compound  case  theory  remark  Arrhenius activation energy of the reaction from the adsorbed state (250 °C) [eV]  log10 of the rate constant of the reaction from the adsorbed state in s⁻¹ (250 °C)  log10 of the reverse rate constant in s⁻¹ (250 °C)  Arrhenius activation energy of desorption of the gaseous product (250 °C) [eV]  log10 of the rate constant of desorption of the gaseous product in s⁻¹ (250 °C)  log10 of the reaction probability per collision (250 °C)
methylated amorphous SiO2 with 2.8 Si-CH3/nm² and 1.4 OH/nm² (model of SiOCH)  reaction O-H* + Ru(EtCp)2 → O-Ru(EtCp)* + EtCpH (Ru(EtCp)2 = bis(ethylcyclopentadienyl)ruthenium) at a full inhibitor layer of hexamethyldisilazane (bound by SiMe3(NHSiMe3) + H* → SiC3H9* + SiC3H11N; 0.7 per nm²), 1.45 nm² periodic slab, gas held at 10 Pa  transition-state theory on HSE06-D3(BJ)//r2SCAN+rVV10  not checked against measurements; one patch of a glass that a learned potential made; the slab may have a lower form; with estimated vibrations  2.55  -11.4  7.8  1.31  6.6  -23.9